DFT results

P21/c ZrO₂ co-doped with 3.12% La on the cation sublattice and 1.56% F on the anion sublattice, stress-free, one quasi-random Zr31LaO63F cell
functional: DFT-PBEsol
remark: not checked against measurements
mean optical permittivity: 5.25

H-covered GaN(0001), strained by −3.0% in its plane, reaction H* + H* → H2(g) (recombinative desorption) at two neighbouring top atoms (Ga-H and Ga-H), H on three top atoms in four, 0.99 nm² cell
functional: transition-state theory on ωB97M-V//r2SCAN+rVV10
remark: r2SCAN+rVV10 missed its lab check on barriers
log10 of the rate constant of crossing the barrier in s⁻¹ (700 °C): -0.7
log10 of the rate constant of crossing the barrier in s⁻¹ (900 °C): 1.9
log10 of the rate constant of crossing the barrier in s⁻¹ (1100 °C): 3.7

the reaction Mo(C6H6)* → Mo(cyclo[CCHCHCHCHCH])* + H* on Mo(111)
functional: harmonic transition-state theory on rev-vdW-DF2
remark: this method missed its lab check on barriers
log10 of the forward rate constant in s⁻¹ (200 °C): 5.8
log10 of the forward rate constant in s⁻¹ (300 °C): 6.9
log10 of the forward rate constant in s⁻¹ (400 °C): 7.8
log10 of the backward rate constant in s⁻¹ (300 °C, per site at unit coverages): 4.6

additional potassium atom in the amorphous Na₂Si₂O₅ matrix, charge +1, mean over cells' lowest sites
functional: DFT-r2SCAN
remark: this method missed its lab check; a learned potential made the glass
distance from K to its nearest atom: 2.67 Å

GaF₃(011̄2) surface at a six-coordinate site, reaction Ga* + 3 F* + Sn(acac)2(g) → Ga vacancy + GaF2(acac)(g) + SnF(acac)(g) at a top Ga atom (originally bonded to 6 F), 2.01 nm² cell
functional: HSE06-D3(BJ)//r2SCAN+rVV10
remark: r2SCAN+rVV10 missed its lab check on which materials etch
overall reaction energy per atom removed: 2.81 eV

amorphous HfF₄ (a-HfF₄), reaction HfI2* + F* + SiI4(g) → HfI3* + SiFI3(g) at a top Hf atom (originally bonded to 6 F), 1.39 nm² cell
functional: RPBE//r2SCAN+rVV10
remark: not checked against measurements; a state may be metastable; one site of one small amorphous model
reaction energy of the ligand's uptake: 0.46 eV

bare Ru(0001), reaction APTES → Si(OEt)2(C3H8N)* + OEt* (APTES = (3-aminopropyl)triethoxysilane), 1.01 nm² cell, gas at 10 Pa
functional: transition-state theory on rev-vdW-DF2//r2SCAN+rVV10
remark: this method missed its lab check on sticking probabilities; crowded by its periodic images; the product can fall back, so it assumes a further step that takes 1 s
log10 of the net rate per site in s⁻¹, ignoring competing reactions (150 °C): 4.2
log10 of the net rate per site in s⁻¹, ignoring competing reactions (250 °C): 4.0
log10 of the net rate per site in s⁻¹, ignoring competing reactions (350 °C): 3.6
log10 of the net rate per site in s⁻¹, ignoring competing reactions (450 °C): 1.7

Mo/o-Hf₀.₅Zr₀.₅O₂/Mo stack in short circuit ((001)-oriented Pca2_1 film, (110)-oriented metal), 8 cation planes thick, ordered alloy, bcc Mo strained to fit the film, abrupt single-domain model, polarization counted from cubic fluorite, polarized from bottom to top, with one O vacancy between cation planes 7 and 8 from the bottom, on a site that is fourfold in the bulk, one per 79 Å², neutral cell
functional: LDA on r2SCAN+rVV10 geometries
remark: not checked against measurements
vacancy formation energy (relative to O2 at 0 K, uncorrected): 5.96 eV

tungsten disilicide (space group I4/mmm), Al solute, rich limits set by the pure elements or spontaneous vacancies, ignoring other compounds
functional: PBEsol on r2SCAN geometries
remark: the same calculation in r2SCAN missed its lab check; may not be converged with the cell's size; this route is in doubt
equilibrium activation energy of diffusion by Si vacancies, from its most stable site (W-rich): 2.44 eV
equilibrium activation energy of diffusion by Si vacancies, from its most stable site (Si-rich): 3.11 eV

titanium nitride (space group Fm3̄m), Cl randomly substituted for N, 12.0 per 100 lattice sites, or 24% of the N sites, atoms at rest, averaged over directions
functional: LDA + Kubo-Greenwood on PBEsol geometries
remark: not checked against measurements
residual resistivity: 114 μΩ cm
residual resistivity per defect concentration: 9.5 μΩ cm per % of sites

Cl interstitial in amorphous Ga-Zn-O (Ga:Zn = 2:1), at a site where it rests at charge -1 as a chloride ion, with Cl bonded to Ga at 2.36 Å, Fermi level at the conduction band minimum, against ½Cl2
functional: DFT-HSE06
remark: a learned potential made the glass; not checked against measurements; one site in one model
formation energy (charge -1): -1.69 eV

gas-phase dissociative ionization e⁻ + W(CO)4(NCMe) → W(CO)4⁺ + MeCN + 2 e⁻, NCMe: acetonitrile
functional: ωB97M-V//ωB97X-D3(BJ)
remark: not checked against measurements; far from the other functionals
thermochemical threshold energy at 0 K: 9.38 eV

gaseous Nb(O)H2, name: dihydridooxoniobium
functional: binary-encounter-Bethe (BEB) theory on Hartree-Fock orbitals with an ωB97M-V threshold
remark: not checked against measurements; Hartree-Fock's electronic state may differ from DFT's
total electron-impact ionization cross section at 10 eV: 0.148 Å²
total electron-impact ionization cross section at 12 eV: 0.365 Å²
total electron-impact ionization cross section at 15 eV: 1.31 Å²
total electron-impact ionization cross section at 20 eV: 3.06 Å²
total electron-impact ionization cross section at 30 eV: 5.14 Å²
total electron-impact ionization cross section at 50 eV: 6.63 Å²

gaseous SbCl2, name: antimony dichloride
functional: ωB97M-V//ωB97X-D3(BJ)
remark: not checked against measurements; a ground state's spin is unsure
adiabatic electron affinity: 1.88 eV
anion vertical detachment energy: 2.00 eV

amorphous SiO₂ with a methylated surface, used as a model of SiOCH, having 2.8 Si-CH₃ and 1.4 OH per square nanometer, reaction C5H9O2* + H2 → tBuCOOH + H* at a full inhibitor layer of pivalic acid (bound by tBuCOOH + OH* → C5H9O2* + H2O; 0.7 per nm²), 1.45 nm² cell
functional: rev-vdW-DF2//r2SCAN+rVV10
remark: r2SCAN+rVV10 missed its lab check on layers' densities and losses; one patch of a glass that a learned potential made; the slab may have a lower form
activation barrier (from the adsorbed state): 1.72 eV
transition-state energy (relative to the separated reactants): 1.61 eV
reaction energy (from the separated reactants to the adsorbed products): 0.74 eV
reaction energy (from the separated reactants to the separated products): 1.07 eV
desorption energy of the gaseous product: 0.33 eV

AlH2(acac) adsorbed on Al-terminated RuAl(100), acac: acetylacetonate
functional: rev-vdW-DF2
zero-point energy change on adsorption: -0.01 eV
net Bader charge on the adsorbate: -1.92 e
work function change on adsorption (one adsorbate per 1.07 nm²): 0.13 eV
highest harmonic wavenumber of the adsorbate: 3054 cm-1